Crystal, Symmetry, System, Method, Remark, Result
MoNiCu₂, P4mm, "(110) face, d_slab = 9.1 Å", r²SCAN+rVV10, -, electronic DOS in a window of about ±0.2 eV centered on the Fermi energy 0.759 states/eV per atom
Sc3CoZn2, P4/mmm, "(110) surface, 6.8 Å film", HISS, -, electronic DOS in a window of about ±0.2 eV centered on the Fermi energy 0.476 states/eV per atom; spin polarization ratio near the Fermi energy 13.96 %; highest spin moment of any atom 1.715 μ_B
La₃AuAg₃, Imm2, -, vdW-DF-cx, -, electronic DOS in a window of about ±0.2 eV centered on the Fermi energy 0.931 states/eV per atom
Hf₄O, -, "(010) slab, thickness t ≈ 14 Å", r²SCAN, -, electronic DOS in a window of about ±0.2 eV centered on the Fermi energy 0.795 states/eV per atom
Ir₅Pt, Cmmm, "(010) face, d_slab = 11.6 Å", vdW-DF-cx, doubtful, electronic DOS in a window of about ±0.2 eV centered on the Fermi energy 1.262 states/eV per atom
Ca2AlSi, Amm2, -, r²SCAN, -, electronic DOS in a window of about ±0.2 eV centered on the Fermi energy 0.301 states/eV per atom; Fermi-surface average of vF 4.465 10⁵ m/s
Ir5RhAl6, Cmmm, "(010) surface, 19.0 Å film", HSE, -, electronic DOS in a window of about ±0.2 eV centered on the Fermi energy 0.179 states/eV per atom
NpPt, Cmcm, -, GGA-PBEsol, -, electronic DOS in a window of about ±0.2 eV centered on the Fermi energy 3.752 states/eV per atom; Fermi-surface average of vF 1.030 10⁵ m/s; spin polarization ratio near the Fermi energy 84.16 %; highest spin moment of any atom 3.354 μ_B
Sr₂Ca₂Zn₃, R3̄m, "(0001) face, d_slab = 8.8 Å", DFT-LDA, -, electronic DOS in a window of about ±0.2 eV centered on the Fermi energy 0.828 states/eV per atom
SrAg₂GaS₄, I4̄2m, "(100) face, d_slab = 16.8 Å", HSE, "doubtful: the cells may differ in a second way, such as a distortion that only some of them made, so their differences needn't come from the stated change", electronic DOS in a window of about ±0.2 eV centered on the Fermi energy 0.312 states/eV per atom
Ta₂Mo₃, P4/mmm, "(110) face, d_slab = 6.7 Å", r²SCAN, -, electronic DOS in a window of about ±0.2 eV centered on the Fermi energy 0.972 states/eV per atom
Ir₃Rh₅, P4/mmm, "(110) face, d_slab = 3.8 Å", r²SCAN, -, electronic DOS in a window of about ±0.2 eV centered on the Fermi energy 1.912 states/eV per atom
Hf₂ZnC, -, "(101̄0) slab, approximately 8 Å thick, indexed in the ordered unit cell, with Pb on the outermost Zn sites", vdW-DF3-opt1, doubtful, electronic DOS in a window of about ±0.2 eV centered on the Fermi energy 0.536 states/eV per atom
Ru₄RhAl₅, P4/mmm, "(101) face, d_slab = 8.7 Å", r²SCAN+SOC, -, electronic DOS in a window of about ±0.2 eV centered on the Fermi energy 0.651 states/eV per atom
AlNbCN, P3m1, "(112̄0) face, d_slab = 9.7 Å", r²SCAN, -, electronic DOS in a window of about ±0.2 eV centered on the Fermi energy 0.298 states/eV per atom
NiCu₂Al₂, -, "(0001) slab, ca. 10 Å thick, in the ordered crystal's own setting", HSE12s, -, electronic DOS in a window of about ±0.2 eV centered on the Fermi energy 0.379 states/eV per atom